First-principles data

Ga4Bi3As (P-43m), (211) surface
functional: r2SCAN+rVV10
surface energy: 0.7 J/m²

YZr4N5 (Immm), (010) surface
functional: r2SCAN meta-GGA
surface energy: 1.4 J/m²

BaZnBe2O4 (P-62c)
functional: GGA-PBEsol
bulk modulus: 128 GPa

YInN2 (Pna21), (110) surface
functional: r2SCAN meta-GGA
surface energy: 1.4 J/m²